Task: estimate the r²SCAN+U and HSE06 result for Ni2Si(P2O7)2 (No. 15).
Answer: electronic dielectric constant 2.65, ionic contribution to the dielectric constant 2.98, optical index n 1.63, n_max − n_min 0.022, optical reflectivity at photon energies below Eg 0.057 and high-frequency polarizability α∞ 20.9 Å³ per formula unit